Simulation summary

Compound & Symmetry & System & Theory & Remark & Charge transition level ε(+2/+1) at the dislocation core, relative to the bulk VBM [eV] & Charge transition level ε(+1/0) at the dislocation core, relative to the bulk VBM [eV] & Charge transition level ε(0/-1) at the dislocation core, relative to the bulk VBM [eV] & Charge transition level ε(+2/+1) in the bulk, relative to the VBM [eV] & Charge transition level ε(+1/0) in the bulk, relative to the VBM [eV] \\
\hline
carborundum & F-43m, cubic & interstitial C at the C core of the Lomer edge dislocation, Burgers vector 1/2⟨110⟩, line along ⟨110⟩, glide plane (001), core structure: 5/7 ring, one defect per 12.3 Å of line & r2SCAN meta-GGA & not checked against measurements; the crystal between the cell's cores is strongly sheared & 0.64 & 0.83 & 1.59 & 0.69 & 1.31 \\